Calculated properties

ordered BaCuP0.5As0.5 [P-6m2, No. 187], (10-10) biaxial strain, ε = +3%
functional: DFT (r2SCAN)
remark: doubtful
ΔE vs. the undeformed cell: 15.31 meV per atom

CaGa4O7 [C2/c], +1.6% uniaxial strain along [100]
functional: GFN1-xTB (tight binding)
ΔE vs. the undeformed cell: 1.191 meV per atom
stress along the uniaxial loading direction (positive for tension): 1.793 GPa

MoPt3Cu2 [P4/mmm], +0.5% biaxial strain in the (001) plane
functional: EAM (force field)
ΔE vs. the undeformed cell: 0.240 meV per atom
average in-plane normal stress (+ tensile, − compressive): 0.558 GPa

ordered Ga0.625Al0.375Se0.875S0.125 [P3m1, No. 156], +3% shear, axes [11-20] and [0001]
functional: PET-OMat-S+D3(BJ) (machine-learned potential)
ΔE vs. the undeformed cell: 0.531 meV per atom
shear stress τ: 0.224 GPa

La5Y3Sb8 [R-3m, No. 166], (0001) biaxial strain, ε = +1.5%
functional: vdW-DF3-opt1
ΔE vs. the undeformed cell: 3.467 meV per atom
average in-plane normal stress (+ tensile, − compressive): 1.235 GPa

In6TeSe2S3 [P3m1, No. 156], -3% strain along [11-20], no Poisson relaxation
functional: PET-OMat-S+D3(BJ) (machine-learned potential)
ΔE vs. the undeformed cell: 5.776 meV per atom
stress along the uniaxial loading direction (positive for tension): -2.159 GPa

Zn3V2O8 [R-3m, No. 166], (0001) biaxial strain, ε = -2%
functional: DFT (r2SCAN)
ΔE vs. the undeformed cell: 6.285 meV per atom
average in-plane normal stress (+ tensile, − compressive): -4.682 GPa

Ga3Al3As2Sb4 [P3m1], -0.8% biaxial strain in the (10-10) plane
functional: PET-OMat-S+D3(BJ) (machine-learned potential)
ΔE vs. the undeformed cell: 1.214 meV per atom
average in-plane normal stress (+ tensile, − compressive): -0.912 GPa

Mg6TiO8 [Fm-3m, No. 225], +2% strain along [001], no Poisson relaxation
functional: rigid-ion Morse (force field)
ΔE vs. the undeformed cell: 2.730 meV per atom
stress along the uniaxial loading direction (positive for tension): 4.069 GPa

BaAg2GeSe3S [Cm, No. 8], (010) biaxial strain, ε = +1.5%
functional: DFT (r2SCAN)
ΔE vs. the undeformed cell: 2.330 meV per atom
average in-plane normal stress (+ tensile, − compressive): 0.992 GPa

chalcopyrite CuGaSe2 [I-42d], +0.8% biaxial strain in the (110) plane
functional: SevenNet-0 (machine-learned potential)
ΔE vs. the undeformed cell: 0.809 meV per atom
average in-plane normal stress (+ tensile, − compressive): 0.717 GPa

Ca2CrP3 [P-1], -2% biaxial strain in the (001) plane
functional: PET-OMAD-S (machine-learned potential)
ΔE vs. the undeformed cell: 3.746 meV per atom
average in-plane normal stress (+ tensile, − compressive): -1.692 GPa

Mo3Rh [Pm-3n, No. 223], (110) biaxial strain, ε = -0.75%
functional: MACE-MPA-0 (machine-learned potential)
ΔE vs. the undeformed cell: 1.782 meV per atom
average in-plane normal stress (+ tensile, − compressive): -2.494 GPa

C6H8N2O2 [P21/c], +2% biaxial strain in the (010) plane, other dimensions held
functional: PET-OMAD-S+D3(BJ) (machine-learned potential)
ΔE vs. the undeformed cell: 0.590 meV per atom
average in-plane normal stress (+ tensile, − compressive): 0.558 GPa

Mg2Hg2SSe3 [R3m], +1.5% uniaxial strain along [1-100], other dimensions held
functional: DFT (r2SCAN)
ΔE vs. the undeformed cell: 1.403 meV per atom
stress along the uniaxial loading direction (positive for tension): 1.153 GPa

NbW2Mo4 [C2/m, No. 12], +1.6% uniaxial strain parallel to [001]
functional: DFT (r2SCAN)
remark: doubtful
ΔE vs. the undeformed cell: 3.507 meV per atom